Simulation summary

According to HSE, an Al vacancy near the interface of pseudomorphic Al0.5Ga0.5N on GaN(0001) (4.1 Å into the Al0.5Ga0.5N from interface 1, the Ga face, (0001), of GaN against Al0.5Ga0.5N, at a site bonded to 4 N) (remark: one site in one model; the defect moves or rebonds away from this site; this method missed its lab check) has an isotropic hyperfine coupling constant A_iso of the 14N nucleus with the most spin density, charge state +2 of 53.4 MHz.
According to r²SCAN, Sb-doped InGaZnO4 (R3m, 25% of Zn sites substituted, 3.1×10²¹ cm⁻³) (crystal whose Ga and Zn sit in distinct layers, charge-neutral dopants in a periodic supercell, lattice of the undoped host from r2SCAN, local symmetry 1, spin-orbit omitted) (remark: not checked against measurements; the host is distorted throughout the cell; another form is close in energy, and other methods may prefer it) has a change in energy on doping of the lowest level arising from the conduction band edge splitting of -1.492 eV, a spectral weight of the lowest level of the split conduction band edge of 35 %, a shift of the second-lowest split CBM level upon doping of 0.769 eV and a fraction of conduction-band-edge spectral weight in the second lowest of the split levels of 56 %.
According to DD-PBE0 on HSE06 geometries, Ir at an interstitial site in beta-silicon nitride (0 charge state, S = 1/2, symmetry close to C1) has a total iridium spin population of 0.80 electrons, a total nitrogen spin population of 0.20 electrons and a total silicon spin population of 0.00 electrons.
At the r²SCAN level, an O atom (bonded to 2 In and 2 Zn; 3.06 Å from the defect) at an O vacancy holding one H (charge +1; as H on metal; the missing O was bonded to 4 Zn; nearest metals Zn at 1.9 Å, Zn at 1.9 Å, Zn at 1.9 Å, Zn at 2.2 Å and Ga at 3.4 Å) in amorphous In-Ga-Zn oxide (In:Ga:Zn = 5:1:6) (remark: not checked against measurements; a learned potential made the glass; without the cell's charged background, about 0.2 eV higher per unit of positive charge; with the core hole its sign may differ) shows an initial-state O 1s core-level shift (CLS) from the mean O binding energy in the defect-free film of 0.18 eV and an O 1s BE shift (initial state only, same atom, defective minus pristine) of 0.04 eV.
At the r²SCAN level, S at an interstitial site in dititanium nitride (space group P42/mnm) (most stable site, S replaces N and kicks it off its lattice site, S bonded to 6 Ti, displaced N off-lattice) (remark: rough, from a coarse k-mesh) shows a relaxation volume ΔV_rel of 14.8 Å3.
According to binary-encounter-Bethe (BEB) theory on G0W0 levels//ωB97X-D3(BJ), gaseous HfCp(OMe)2 (name: (cyclopentadienyl)dimethoxohafnium) (remark: not checked against measurements) has a total ionization cross section at an incident electron energy of 8 eV of 0.690 Å², a total ionization cross section at an incident electron energy of 10 eV of 1.50 Å², a total ionization cross section at an incident electron energy of 12 eV of 3.09 Å², a total ionization cross section at an incident electron energy of 15 eV of 5.88 Å², a total ionization cross section at an incident electron energy of 20 eV of 11.6 Å² and a total ionization cross section at an incident electron energy of 30 eV of 19.6 Å².
At the r²SCAN level, ordered Mo-for-W substitution (1 per 16 W sites) in tungsten (space group Im-3m) (charge-neutral W15Mo cell with Pm-3m symmetry, uniaxial tensile loading along [100], all other stress components relaxed to zero) shows an ε_trans (⊥ load, ⊥ [010]) at ε_axial = +15% of -4.4 %, an ε_trans (⊥ load, ⊥ [010]) at ε_axial = +17.5% of -5.2 % and an ε_trans (⊥ load, ⊥ [010]) at ε_axial = +20% of -6.3 %.
According to optB88-vdW//rev-vdW-DF2, the reaction Al(CH3CH(CH2)CH3)3I* + Cu* → Al(CH3CH(CH2)CH3)2I* + Cu(CH3CH(CH2)CH3)* on Al/Cu-terminated θ-CuAl2(101) (remark: the same calculation in rev-vdW-DF2 missed its lab check) has a transition-state energy relative to the separately adsorbed reactants of 0.78 eV.
According to r²SCAN+rVV10, the etch step *TaO + *Cl → TaOCl(g) (the Ta is an adatom, and takes Cl from the terrace) on Ta(110) whose terrace holds 0.8 Cl atoms per nm² (1.23 nm² slab cell) has an atomic charge of the reacting Cl atom at the transition state from Bader analysis of -0.74 e.
At the r²SCAN level, an O atom (bonded to 1 In and 3 Zn; 3.87 Å from the defect) at interstitial H (charge +1; as a hydroxyl; nearest metals Zn at 2.4 Å, Zn at 2.5 Å, Zn at 2.7 Å, In at 2.8 Å and Zn at 3.0 Å) in amorphous ternary oxide containing indium and zinc in a mole ratio of 1 to 3 (remark: such values missed their lab check; a learned potential made the glass) shows a ¹⁷O quadrupolar coupling constant C_Q of 0.72 MHz and an electric field gradient asymmetry parameter of 0.87.
At the LAK on r²SCAN geometries level, an O atom (bonded to 1 In and 3 Zn; to 1 In and 2 Zn without the defect; 2.68 Å from the defect) at interstitial H (charge -1; as H on metal; nearest metals Zn at 1.9 Å, In at 1.9 Å, Zn at 2.2 Å, Zn at 2.5 Å and Zn at 3.2 Å) in amorphous 1:1:4 indium-gallium-zinc oxide (remark: such values missed their lab check; a learned potential made the glass; usually not the lowest form at this charge; includes a lasting rearrangement of the glass) shows a ¹⁷O quadrupolar coupling constant C_Q of -2.19 MHz.
According to G0W0@ωB97X-D3(BJ)//ωB97X-D3(BJ), gaseous MoCpH(CO)3 (name: tricarbonyl(cyclopentadienyl)hydridomolybdenum) (remark: not checked against measurements) has a binding energy of occupied level 7, counted from the highest, with levels of like energy grouped of 14.5 eV, a binding energy of occupied level 8, counted from the highest, with levels of like energy grouped of 14.7 eV, a binding energy of occupied level 9, counted from the highest, with levels of like energy grouped of 15.1 eV, a binding energy of occupied level 10, counted from the highest, with levels of like energy grouped of 15.6 eV, a binding energy of occupied level 11, counted from the highest, with levels of like energy grouped of 18.2 eV and a binding energy of occupied level 12, counted from the highest, with levels of like energy grouped of 18.2 eV.
According to r²SCAN+rVV10, the band of the Si-O stretch of O bonded to Hf and Si (mixed with the Hf-O stretch of O bonded to Hf and Si; one mode per cell) at the reacting site after the step O-Hf(C5H5)(NMe2)2* → O-HfH(C5H5)(NMe2)* + MeN=CH2 (earlier: HfCp(NMe2)3 binds at O-H and loses NMe2 as HNMe2) on α-cristobalite SiO2(101) with 4.9 single silanols per nm² (1.6 nm² cell) (remark: not checked against measurements; the product may have lower forms) has an IR band intensity per simulation cell (electric field along the surface normal) of 420 km/mol.
According to r²SCAN, an O atom (neighbours In at 2.14 Å (which has 5 O), In at 2.18 Å (6 O), In at 2.18 Å (6 O), In at 2.37 Å (6 O); 3.35 Å from the defect) at an O vacancy (charge +2; the missing O was bonded to 2 In and 1 Zn; nearest metals Zn at 2.1 Å, In at 2.5 Å, In at 2.5 Å, Zn at 2.6 Å and In at 3.4 Å) in amorphous In-Zn oxide (In:Zn = 5:1) (remark: such values missed their lab check; a learned potential made the glass) has a ¹⁷O quadrupolar coupling constant C_Q of -1.50 MHz and an electric field gradient asymmetry parameter of 0.26.
According to r²SCAN with half a core hole, an O atom (neighbours In at 2.17 Å (which has 5 O), In at 2.18 Å (4 O), In at 2.26 Å (6 O), In at 2.30 Å (6 O); 3.77 Å from the defect) at an O vacancy (charge 0; the missing O was bonded to 2 In and 1 Zn; nearest metals In at 1.5 Å, In at 1.9 Å, Zn at 2.1 Å, Zn at 3.6 Å and In at 3.6 Å) in amorphous ternary oxide containing indium and zinc in a mole ratio of 2 to 1 (broadened by 1 eV, energy scale aligned to the experimental peak of ZnO) (remark: such values missed their lab check; a learned potential made the glass; includes a lasting rearrangement of the glass) has an O K-edge absorption onset at a cross section of 0.25 Mb of 531.21 eV, a centre of gravity of the oxygen K-edge X-ray absorption spectrum over 528–548 eV of 537.96 eV, an energy position of peak 1 of 2 in the O K-edge X-ray absorption near-edge structure of 533.3 eV and a photon energy of O K-edge absorption peak 2 of 2 of 538.7 eV.
According to optB88-vdW//rev-vdW-DF2, the reaction Rh(CH2CHCHCH2)(Cp)* → Rh(cyclo[CCHCHCHCH])(CH2CHCHCH2)* + H* on Rh(111) precovered with 7.6 CO per nm² (slab cell with a surface area of 1.57 nm²) (remark: the same calculation in rev-vdW-DF2 missed its lab check on clean surfaces' barriers; an adsorbate's ring lies on the surface, and has nearly left its metal; the barrier may be too low, as DFT didn't follow the whole path) has an E_TS − E_IS, with the adsorbed reactant as initial state of 0.78 eV.
At the HSE level, O_i near the a-HfO2/a-In2O3 interface (a-HfO2 side, 0.3 Å from interface 2, nearest neighbors 1 Hf and 2 O (q = +2), 3 Hf (q = -2)) (remark: one site in one model; the glass itself may hold the carrier; this method missed its lab check) shows a thermodynamic transition level ε(+2/0) relative to the valence band maximum of amorphous In2O3 of 0.68 eV, a trap depth below the conduction band of amorphous In2O3, +2/0 transition of 1.36 eV, a thermodynamic transition level ε(+2/0) relative to the valence band maximum of amorphous HfO2 of 0.68 eV and a trap depth below the conduction band of amorphous HfO2, +2/0 transition of 4.87 eV.
According to r²SCAN molecular dynamics, the recoil ejection of CuCl from the surface of initially bare Cu(111), then modified (added Cl: 6.1 per nm²) (kick along the outward normal to the group CuCl as a whole with ligands that it shared with its neighbours, which has 9 Cu-Cu and 2 Cl-Cu bonds to the surface and whose Cu lies 1.86 Å below the highest atom, 0.66 nm² cell at 0 K, one trajectory after a recoil of 6.766 eV) has a force on CuCl at 125.63 fs (positive back toward the surface) of 0.71 eV/Å, a force on CuCl at 147.58 fs (positive back toward the surface) of 0.86 eV/Å, a force on CuCl at 176.81 fs (positive back toward the surface) of 0.98 eV/Å, a force on CuCl at 203.26 fs (positive back toward the surface) of 1.12 eV/Å, a force on CuCl at 243.45 fs (positive back toward the surface) of 0.54 eV/Å and a force on CuCl at 292.35 fs (positive back toward the surface) of 0.19 eV/Å.
At the r²SCAN ΔSCF level, a Ga atom (neighbours O at 1.85, 1.89, 1.93, 1.97 and 2.00 Å; nearest metal Ga at 2.91 Å) in amorphous ternary oxide containing indium and gallium in a mole ratio of 1 to 5 (quenched sample no. 8, free of defects) (remark: not checked against measurements; a learned potential made the glass) shows a core-electron binding energy shift ΔCEBE of Ga 2p from the Ga mean in the defect-free film of -0.02 eV.
According to r²SCAN ΔSCF on r²SCAN+rVV10 geometries, a surface Co atom (bonded to 9 Co, and to Br of the adsorbate; level with the adsorbate-free surface's top heavy atom; one of 6 alike) beside intact adsorbed HfBr4 on bare Co(0001) (coverage 1.19 per nm²) (remark: its lab check passed, but had no case like this; its calibration, in a metal, may not carry over; about the mean of a spin-split line) has a Co 2p3/2 core-level binding energy relative to E_F (calibrated against one experimental peak) of 778.24 eV.
At the LAK on r²SCAN geometries level, an O atom (bonded to 1 Ga and 3 Zn; 3.27 Å from the defect) at an O vacancy (charge +2; the missing O was bonded to 2 Ga and 1 Zn; nearest metals Zn at 2.0 Å, Ga at 2.2 Å, Ga at 2.9 Å, Zn at 3.3 Å and Ga at 3.5 Å) in amorphous ternary oxide containing gallium and zinc in a mole ratio of 1 to 1 (remark: such values missed their lab check; a learned potential made the glass) shows a ¹⁷O quadrupolar coupling constant C_Q of -2.88 MHz.
At the r²SCAN + Landauer transport level, Mn at the Σ3 (110) twist grain boundary in bcc Mo (substituting for Mo, 4.75 solute atoms per nm²) (remark: this method missed its lab check on pure metals' clean boundaries; the functionals differ widely on the added resistance; what a magnetic solute adds depends strongly on the functional; may not be converged) shows an excess specific resistance relative to the clean boundary of 0.213 fΩ m², a RA product of 0.973 fΩ m², a mean electron reflectance of 53.0 % and a Landauer conductance per unit area of 0.5445 ×10¹⁵ S/m².
At the optB88-vdW//rev-vdW-DF2 level, the reaction Mo(CH3C(CH2)(CH3)N)((CH3)3CN)(N(CH3)2)2* → Mo((CH3)3CN)(N(CH3)2)2* + CH3C(CH2)(CH3)N* on Mo/N-terminated β-Mo2N(001) (remark: this method puts whole depositions too far uphill) shows a reaction energy at infinite separation of the adsorbed species of 0.11 eV.
At the r²SCAN+rVV10 level, a W vacancy (V_W) close to the interface between h-BN and the underlying monolayer WSe2 (distance 3.2 Å from interface 2 into the WSe2 monolayer, site bonded to 6 Se atoms) (remark: one site in one model; one charge is only metastable; includes a wider rearrangement of the stack; the carrier is trapped on other atoms nearby; not converged with the cell's size; the same calculation in HSE06 missed its lab check) shows an E(-2/-3) − E_v, 1L-WSe2 of 1.72 eV.